indium zinc oxide (amorphous, 2 In per 1 Zn), O atom (bonded to 4 In; 2.66 Å from the defect) at an O vacancy holding two H (charge +2; as one H on metal and a hydroxyl; the missing O was bonded to 4 In; nearest metals In at 1.9 Å, In at 2.0 Å, In at 2.4 Å, In at 2.6 Å and In at 3.3 Å)
functional: LAK on r2SCAN geometries
remark: such values missed their lab check; a learned potential made the glass; includes a lasting rearrangement of the glass
NQCC C_Q for ¹⁷O: -2.06 MHz

4H-SiC, C–O defect pair (C_i–O_i), spin magnetic moments of 1 and 0 μB in charge states +1 and 0, respectively
functional: HSE06
remark: other motions may carry the capture; such barriers missed their lab check, and real ones can be far lower
Eb (Marcus), electron capture, q = +1: 0.05 eV

gallium zinc oxide (amorphous, 1 Ga per 5 Zn), O atom (neighbours Ga at 1.87 Å (which has 4 O), Zn at 1.89 Å (3 O), Zn at 1.99 Å (4 O), Zn at 2.37 Å (4 O); 2.66 Å from the defect) at an O vacancy (charge +2; the missing O was bonded to 1 Ga and 2 Zn; nearest metals Zn at 2.2 Å, Zn at 2.3 Å, Ga at 2.7 Å, Ga at 3.1 Å and Zn at 3.3 Å)
functional: LAK with a full core hole on r2SCAN geometries
remark: such values missed their lab check; a learned potential made the glass; includes a lasting rearrangement of the glass
chemical shift of the O K absorption edge onset vs. the same atom with the defect absent: -0.28 eV
change in oxygen K-edge X-ray absorption centroid energy from that of the same atom without the defect: 0.00 eV

Ir(hfac)(CO)2 adsorbed on Ir(211) precovered with 7.7 NH per nm², 1.82 nm² cell, hfac: hexafluoroacetylacetonate
functional: r2SCAN+rVV10//rev-vdW-DF2
remark: the same calculation in rev-vdW-DF2 missed its lab check on clean surfaces; an adsorbed state may be short-lived; it may split as it lands; it binds differently on the clean surface
adsorption energy penalty vs. the clean surface (positive = weaker binding): 2.86 eV